Relaxed structures from a DFT study of interstitial F at the As core of the perfect 60° dislocation in GaAs (F-43m)

They can include metastable forms and reference structures, such as a clean host or a free molecule. Learned potentials proposed many of the starting structures, and made any amorphous part.

The defect in the dipole's cell (As288FGa288), relaxed in r2SCAN:
577
Lattice="18.9511 -19.7375 -0.8986 22.6495 19.7375 0.508 0 0 16.0337" pbc="T T T"
As 24.826 -0.433 -0.226
As 23.019 -3.71 0.01
Ga 18.339 -2.88 -0.005
Ga 25.325 -2.87 0.014
Ga 23.189 -6.175 0.137
As 16.101 -3.754 0.084
As 20.637 -16.864 0.209
Ga 23.02 -16.035 0.192
As 23.198 -13.566 0.231
Ga 25.569 -12.776 0.235
As 25.616 -10.279 0.227
Ga 20.938 -9.457 0.218
As 20.881 -6.994 0.159
As 27.962 -6.916 0.205
Ga 16.275 -6.193 0.219
As 30.34 -3.434 0.189
Ga 16.122 -16.038 0.266
As 16.281 -13.584 0.325
Ga 18.587 -12.744 0.262
As 18.631 -10.287 0.264
Ga 27.963 -9.438 0.261
Ga 30.304 -5.992 0.27
Ga 14.077 -9.482 0.382
As 14.018 -7.06 0.385
Ga 11.646 -3.007 0.41
As 11.146 -0.635 0.373
As 11.792 -10.291 0.511
Ga 32.877 -2.74 0.494
Ga 9.481 -6.368 0.618
As 7.167 -7.051 0.724
As 9.474 -3.988 0.744
As 40.422 -0.439 0.664
As 33.502 -0.319 0.738
Ga 35.911 0.443 0.694
As 36.46 2.865 0.838
Ga 5.169 -2.862 0.874
Ga 1.192 0.439 1.046
Ga 32.142 3.969 1.008
Ga 34.451 7.041 0.96
As 5.691 -0.45 1.066
Ga 8.11 0.306 1.068
As 29.906 3.109 1.145
Ga 11.259 3.501 1.058
As 32.137 6.357 1.062
As 8.753 2.7 1.167
Ga 27.567 7.074 1.242
Ga 29.82 10.281 1.164
As 11.333 6.042 1.257
Ga 13.665 6.925 1.33
As 13.665 9.449 1.27
As 27.528 9.494 1.258
Ga 16.005 10.272 1.346
Ga 25.334 13.586 1.339
Ga 25.451 3.742 1.416
As 18.412 6.151 1.408
As 25.319 6.187 1.355
Ga 20.714 6.981 1.404
As 20.674 9.443 1.376
Ga 22.977 10.279 1.351
As 23.031 12.736 1.379
As 16.068 12.761 1.353
Ga 18.427 13.556 1.395
As 25.503 16.036 1.419
As 16.287 2.836 1.495
As 23.217 2.859 1.509
Ga 18.577 3.685 1.509
As 18.623 16.02 1.458
Ga 20.996 16.862 1.465
As 14.464 -0.55 1.582
Ga 16.691 0.388 1.675
Ga 23.624 0.42 1.736
As 21.368 -0.441 1.754
As 28.276 -0.358 1.774
As 19.522 -3.717 2.022
Ga 21.8 -2.882 1.984
As 26.607 -3.655 2.063
Ga 14.94 -2.929 2.077
Ga 28.952 -2.772 2.121
Ga 30.27 0.902 2.067
Ga 19.532 -16.026 2.219
Ga 22.049 -12.74 2.234
As 22.101 -10.272 2.225
Ga 24.434 -9.458 2.219
As 17.426 -7.014 2.224
As 24.395 -6.979 2.158
Ga 19.706 -6.172 2.155
Ga 26.721 -6.136 2.183
As 17.196 -16.886 2.258
As 19.715 -13.567 2.26
Ga 15.188 -12.731 2.343
As 29.12 -10.314 2.292
Ga 17.492 -9.461 2.272
As 31.479 -6.888 2.305
As 15.206 -10.296 2.372
Ga 12.877 -6.265 2.406
As 12.753 -3.854 2.391
Ga 10.646 -9.522 2.537
Ga 33.855 -6.125 2.452
As 34.015 -3.639 2.505
As 10.619 -7.125 2.595
Ga 36.45 -2.865 2.568
As 36.967 -0.434 2.687
Ga 39.348 0.418 2.676
Ga 6.079 -6.208 2.753
Ga 8.468 -3.099 2.794
Ga 32.571 0.729 2.786
As 6.163 -3.779 2.854
Ga 35.463 3.788 2.86
As 35.546 6.209 2.943
As 2.265 -0.418 3.044
As 33.173 3.084 2.981
As 9.051 -0.738 3.092
Ga 4.645 0.434 3.074
As 5.181 2.861 3.108
Ga 31.002 7.115 3.089
As 30.97 9.515 3.146
Ga 7.63 3.603 3.152
Ga 28.766 3.904 3.167
As 7.768 6.101 3.153
As 28.723 6.31 3.229
Ga 10.151 6.892 3.235
As 12.648 2.724 3.252
As 24.117 9.455 3.348
Ga 12.492 10.314 3.254
Ga 26.398 10.305 3.278
As 26.431 12.739 3.327
Ga 13.148 0.287 3.437
As 26.603 2.913 3.427
Ga 14.964 3.617 3.435
As 14.888 6.112 3.356
As 21.888 6.158 3.414
Ga 17.209 6.959 3.399
Ga 24.166 7.006 3.363
As 17.183 9.44 3.36
Ga 19.509 10.26 3.38
As 19.574 12.727 3.397
Ga 21.903 13.562 3.393
Ga 24.434 16.888 3.439
As 19.782 2.856 3.535
Ga 22.051 3.702 3.502
As 22.099 16.02 3.459
As 17.907 -0.446 3.729
Ga 20.168 0.408 3.721
Ga 27.047 0.496 3.726
As 24.826 -0.432 3.783
As 23.019 -3.709 4.019
Ga 18.341 -2.878 4.005
Ga 25.325 -2.869 4.022
Ga 23.188 -6.174 4.146
As 16.104 -3.756 4.098
As 20.634 -16.863 4.219
Ga 23.014 -16.029 4.215
As 23.195 -13.562 4.241
As 25.614 -10.279 4.235
Ga 20.936 -9.455 4.226
As 20.88 -6.993 4.168
As 27.961 -6.919 4.212
Ga 16.275 -6.195 4.23
As 30.339 -3.436 4.196
Ga 16.119 -16.038 4.273
As 16.28 -13.583 4.333
Ga 25.566 -12.774 4.25
Ga 18.586 -12.742 4.271
As 18.63 -10.286 4.272
Ga 27.959 -9.44 4.276
Ga 30.304 -5.995 4.278
Ga 14.077 -9.481 4.391
As 14.018 -7.059 4.394
Ga 11.652 -3.017 4.416
As 11.146 -0.647 4.383
As 11.792 -10.291 4.518
Ga 32.876 -2.742 4.501
Ga 9.483 -6.373 4.628
As 7.168 -7.052 4.733
As 40.422 -0.439 4.672
As 33.5 -0.32 4.746
Ga 35.91 0.442 4.702
As 9.479 -3.993 4.755
As 36.458 2.865 4.846
Ga 5.175 -2.856 4.883
Ga 32.142 3.969 5.016
Ga 34.451 7.041 4.968
As 5.711 -0.442 5.077
Ga 8.142 0.332 5.071
Ga 1.193 0.438 5.054
As 8.829 2.74 5.147
As 32.137 6.357 5.07
As 29.907 3.109 5.153
Ga 29.82 10.28 5.172
Ga 11.393 3.434 5.255
As 11.322 5.994 5.255
Ga 13.655 6.916 5.331
Ga 27.568 7.074 5.251
As 13.661 9.441 5.281
As 27.528 9.494 5.267
Ga 25.336 13.588 5.347
Ga 25.453 3.742 5.426
As 18.411 6.149 5.418
As 25.32 6.186 5.363
Ga 20.715 6.979 5.413
As 20.673 9.441 5.384
Ga 16.003 10.266 5.355
Ga 22.976 10.279 5.359
As 23.032 12.736 5.388
As 16.066 12.757 5.361
Ga 18.425 13.553 5.404
As 25.507 16.039 5.428
As 16.256 2.833 5.48
As 23.219 2.859 5.521
Ga 18.557 3.682 5.508
As 18.622 16.019 5.466
Ga 20.995 16.861 5.473
As 14.446 -0.537 5.562
Ga 16.677 0.388 5.684
Ga 23.626 0.42 5.746
As 21.37 -0.442 5.765
As 28.277 -0.359 5.781
As 19.522 -3.717 6.032
Ga 21.8 -2.883 5.994
As 26.607 -3.654 6.069
Ga 14.934 -2.918 6.08
Ga 28.953 -2.772 6.128
Ga 30.271 0.902 6.075
Ga 19.525 -16.024 6.226
Ga 22.048 -12.736 6.244
As 22.099 -10.27 6.233
Ga 24.432 -9.458 6.229
As 17.426 -7.013 6.235
As 24.395 -6.979 6.166
Ga 19.706 -6.172 6.164
Ga 26.72 -6.134 6.19
As 17.191 -16.886 6.265
As 19.714 -13.566 6.268
As 29.122 -10.321 6.298
Ga 17.492 -9.46 6.282
As 31.479 -6.889 6.313
Ga 15.187 -12.731 6.351
As 15.207 -10.296 6.381
Ga 12.878 -6.264 6.416
As 12.752 -3.853 6.403
Ga 10.648 -9.525 6.546
Ga 33.855 -6.126 6.46
As 34.015 -3.639 6.512
As 10.622 -7.129 6.605
Ga 36.45 -2.866 6.576
As 36.966 -0.434 6.694
Ga 39.346 0.417 6.683
Ga 6.08 -6.208 6.761
Ga 8.468 -3.094 6.797
Ga 32.572 0.729 6.794
As 6.164 -3.778 6.863
Ga 35.463 3.788 6.869
As 33.173 3.085 6.99
As 35.545 6.21 6.952
As 9.052 -0.73 7.099
As 2.27 -0.417 7.051
Ga 4.651 0.436 7.079
As 5.201 2.862 7.111
Ga 7.661 3.611 7.142
Ga 31.003 7.115 7.098
Ga 28.768 3.903 7.176
As 7.766 6.106 7.165
As 28.724 6.31 7.238
Ga 10.149 6.88 7.235
As 30.971 9.515 7.154
As 12.669 2.706 7.336
Ga 12.49 10.314 7.264
Ga 26.398 10.304 7.286
As 26.431 12.74 7.335
As 26.606 2.912 7.435
Ga 14.991 3.629 7.444
As 14.882 6.118 7.362
As 21.889 6.158 7.422
Ga 17.207 6.961 7.407
Ga 24.166 7.005 7.371
As 17.182 9.44 7.369
As 24.117 9.454 7.356
Ga 19.51 10.26 7.388
As 19.574 12.727 7.405
Ga 21.903 13.562 7.401
Ga 24.435 16.888 7.446
Ga 13.158 0.244 7.452
As 19.768 2.855 7.538
Ga 22.043 3.701 7.507
As 22.099 16.021 7.467
As 17.9 -0.445 7.736
Ga 20.162 0.409 7.727
Ga 27.049 0.496 7.735
As 24.828 -0.433 7.791
As 23.021 -3.71 8.027
Ga 18.339 -2.878 8.013
Ga 25.326 -2.87 8.031
As 16.099 -3.749 8.103
As 20.632 -16.863 8.219
Ga 23.009 -16.028 8.211
As 23.195 -13.561 8.247
As 25.614 -10.278 8.242
Ga 20.937 -9.456 8.236
As 20.881 -6.994 8.176
As 27.961 -6.913 8.216
Ga 16.273 -6.19 8.238
Ga 23.189 -6.175 8.154
As 30.34 -3.434 8.204
Ga 16.119 -16.038 8.283
As 16.28 -13.584 8.342
Ga 25.567 -12.774 8.27
Ga 18.586 -12.744 8.279
As 18.631 -10.288 8.28
Ga 27.957 -9.432 8.278
Ga 30.304 -5.992 8.285
Ga 14.077 -9.482 8.4
As 14.018 -7.06 8.403
Ga 11.648 -3.017 8.427
As 11.14 -0.645 8.4
As 11.793 -10.292 8.529
Ga 32.876 -2.741 8.509
Ga 9.482 -6.374 8.634
As 7.167 -7.052 8.741
As 40.421 -0.439 8.678
Ga 35.91 0.443 8.71
As 9.475 -3.995 8.759
As 33.501 -0.319 8.755
Ga 5.175 -2.856 8.892
As 36.458 2.865 8.854
Ga 32.143 3.969 9.025
Ga 34.451 7.041 8.978
As 5.711 -0.443 9.085
Ga 8.142 0.332 9.084
Ga 1.191 0.438 9.058
As 32.137 6.357 9.079
As 8.821 2.742 9.152
As 29.907 3.11 9.163
Ga 29.82 10.279 9.18
Ga 11.377 3.438 9.326
As 11.321 5.998 9.258
Ga 13.655 6.918 9.344
Ga 27.568 7.074 9.259
As 13.661 9.443 9.29
As 27.527 9.493 9.275
Ga 25.453 3.741 9.432
As 18.413 6.15 9.423
As 25.319 6.186 9.372
Ga 20.716 6.979 9.42
As 20.673 9.442 9.392
Ga 16.004 10.267 9.365
Ga 22.976 10.279 9.367
As 23.032 12.736 9.396
As 16.067 12.758 9.369
Ga 18.425 13.554 9.412
Ga 25.335 13.588 9.355
As 25.507 16.039 9.436
As 16.249 2.837 9.499
As 23.218 2.858 9.524
Ga 18.553 3.683 9.517
As 18.622 16.019 9.474
Ga 20.995 16.861 9.48
As 14.44 -0.531 9.586
Ga 16.675 0.39 9.692
As 21.369 -0.443 9.77
As 28.277 -0.358 9.791
Ga 23.625 0.419 9.752
As 19.523 -3.718 10.038
Ga 21.801 -2.884 10.001
As 26.608 -3.655 10.078
Ga 14.932 -2.917 10.09
Ga 28.953 -2.772 10.137
Ga 30.271 0.902 10.084
Ga 19.532 -16.026 10.235
As 22.102 -10.272 10.242
Ga 24.434 -9.457 10.239
As 17.428 -7.017 10.239
As 24.395 -6.979 10.174
Ga 19.707 -6.173 10.172
Ga 26.722 -6.135 10.2
As 17.196 -16.886 10.273
As 19.715 -13.567 10.276
Ga 22.048 -12.74 10.254
As 29.118 -10.297 10.299
Ga 17.493 -9.463 10.289
As 31.48 -6.882 10.321
Ga 15.188 -12.731 10.36
As 15.207 -10.297 10.39
Ga 12.878 -6.265 10.424
As 12.751 -3.854 10.412
Ga 33.857 -6.122 10.468
As 34.016 -3.636 10.521
Ga 10.646 -9.523 10.555
As 10.62 -7.125 10.614
Ga 36.451 -2.864 10.584
As 36.968 -0.433 10.703
Ga 39.349 0.418 10.691
Ga 6.078 -6.209 10.769
Ga 8.466 -3.104 10.804
Ga 32.572 0.729 10.803
As 6.161 -3.781 10.871
Ga 35.464 3.788 10.878
As 33.174 3.084 10.999
As 35.546 6.209 10.961
As 9.043 -0.744 11.107
As 2.262 -0.418 11.057
Ga 4.639 0.435 11.081
As 5.173 2.863 11.11
Ga 7.618 3.6 11.138
Ga 31.002 7.115 11.106
Ga 28.766 3.903 11.184
As 7.771 6.103 11.175
As 28.723 6.31 11.246
Ga 10.152 6.917 11.226
As 30.971 9.515 11.163
Ga 12.493 10.322 11.271
Ga 26.398 10.304 11.295
As 26.429 12.738 11.344
As 12.619 2.734 11.421
As 26.603 2.912 11.443
As 14.893 6.119 11.367
As 21.887 6.158 11.431
Ga 17.213 6.961 11.413
Ga 24.165 7.005 11.38
As 17.185 9.442 11.378
As 24.117 9.454 11.364
Ga 19.511 10.261 11.396
As 19.575 12.728 11.414
Ga 21.903 13.563 11.409
Ga 13.132 0.279 11.461
As 19.778 2.854 11.539
Ga 14.954 3.624 11.457
Ga 22.048 3.701 11.511
As 22.098 16.021 11.475
Ga 24.433 16.888 11.453
As 17.904 -0.447 11.74
Ga 20.164 0.408 11.733
Ga 27.048 0.496 11.743
As 24.827 -0.434 11.799
As 23.02 -3.71 12.036
Ga 18.34 -2.879 12.019
Ga 25.326 -2.871 12.039
As 16.104 -3.76 12.104
As 20.636 -16.863 12.231
Ga 23.019 -16.035 12.235
Ga 20.938 -9.457 12.244
As 20.881 -6.994 12.185
As 27.962 -6.914 12.227
Ga 16.276 -6.198 12.242
Ga 23.189 -6.175 12.163
As 30.34 -3.433 12.213
Ga 16.122 -16.038 12.291
As 23.197 -13.565 12.256
Ga 25.567 -12.774 12.277
Ga 18.587 -12.744 12.288
As 18.632 -10.288 12.289
As 25.617 -10.277 12.25
Ga 27.963 -9.434 12.298
Ga 30.304 -5.991 12.296
As 16.281 -13.584 12.351
Ga 14.077 -9.482 12.408
As 14.018 -7.06 12.412
Ga 11.647 -3.014 12.434
As 11.129 -0.648 12.412
As 11.792 -10.291 12.537
Ga 32.877 -2.74 12.518
Ga 9.48 -6.371 12.645
As 7.166 -7.052 12.749
As 40.422 -0.438 12.687
Ga 35.912 0.443 12.719
As 9.474 -3.991 12.772
As 33.502 -0.319 12.763
Ga 5.166 -2.863 12.9
As 36.46 2.865 12.863
Ga 32.142 3.969 13.034
Ga 34.451 7.041 12.986
As 5.681 -0.452 13.092
Ga 8.091 0.318 13.07
Ga 1.192 0.44 13.069
As 8.761 2.697 13.109
As 32.137 6.357 13.087
As 29.906 3.109 13.171
As 11.354 6.083 13.223
Ga 29.819 10.279 13.189
Ga 13.675 6.953 13.336
Ga 27.567 7.074 13.268
As 13.674 9.468 13.299
As 27.527 9.493 13.283
Ga 25.451 3.741 13.441
As 18.41 6.149 13.434
As 25.318 6.186 13.38
Ga 20.713 6.979 13.43
As 20.673 9.442 13.401
Ga 16.012 10.282 13.373
Ga 22.976 10.278 13.376
As 23.03 12.735 13.405
As 16.072 12.768 13.378
Ga 18.43 13.559 13.42
Ga 25.333 13.585 13.364
As 25.501 16.035 13.444
As 16.274 2.833 13.489
As 23.217 2.858 13.533
Ga 11.277 3.543 13.497
Ga 18.567 3.682 13.516
As 18.624 16.023 13.482
Ga 20.997 16.863 13.489
As 14.454 -0.557 13.569
Ga 16.678 0.385 13.696
As 21.369 -0.442 13.779
As 28.276 -0.358 13.799
Ga 23.625 0.419 13.76
As 19.522 -3.718 14.046
Ga 21.8 -2.883 14.01
As 26.607 -3.655 14.088
Ga 14.939 -2.932 14.088
Ga 28.953 -2.771 14.146
Ga 30.271 0.902 14.092
Ga 19.533 -16.026 14.244
Ga 24.436 -9.459 14.245
As 17.427 -7.015 14.249
As 24.396 -6.98 14.183
Ga 19.707 -6.173 14.18
Ga 26.722 -6.136 14.209
As 17.197 -16.886 14.283
As 19.716 -13.567 14.285
Ga 22.051 -12.741 14.261
As 22.102 -10.272 14.25
As 29.122 -10.314 14.314
Ga 17.493 -9.462 14.298
As 31.482 -6.882 14.331
Ga 15.188 -12.732 14.368
As 15.207 -10.297 14.398
Ga 12.876 -6.263 14.432
As 12.751 -3.853 14.42
Ga 33.857 -6.121 14.478
As 34.017 -3.635 14.53
Ga 10.646 -9.523 14.563
As 10.62 -7.126 14.622
Ga 36.452 -2.864 14.593
As 36.968 -0.433 14.712
Ga 39.349 0.418 14.701
Ga 6.08 -6.206 14.777
Ga 8.468 -3.084 14.816
Ga 32.572 0.729 14.811
As 6.165 -3.777 14.879
Ga 35.464 3.788 14.886
As 33.174 3.084 15.007
As 35.546 6.209 14.969
As 9.047 -0.718 15.108
As 2.262 -0.418 15.069
Ga 4.636 0.446 15.096
As 5.202 2.858 15.127
Ga 7.7 3.604 15.145
Ga 31.002 7.115 15.114
Ga 28.766 3.903 15.192
F 10.31 4.099 15.179
As 7.774 6.108 15.176
Ga 10.168 6.87 15.235
As 30.97 9.515 15.171
As 28.723 6.31 15.255
Ga 12.484 10.323 15.281
Ga 26.398 10.305 15.303
As 12.803 2.64 15.356
As 14.883 6.116 15.377
As 21.887 6.158 15.439
Ga 17.203 6.962 15.423
Ga 24.165 7.005 15.388
As 17.185 9.444 15.386
As 24.117 9.455 15.373
Ga 19.511 10.262 15.405
As 19.575 12.729 15.422
As 26.431 12.74 15.352
Ga 21.903 13.563 15.418
Ga 13.209 0.207 15.49
As 26.603 2.912 15.451
Ga 15.049 3.621 15.477
Ga 22.046 3.701 15.522
As 22.098 16.021 15.484
Ga 24.432 16.888 15.464
As 19.774 2.856 15.553
As 17.905 -0.447 15.748
Ga 20.165 0.41 15.742
Ga 27.047 0.496 15.751
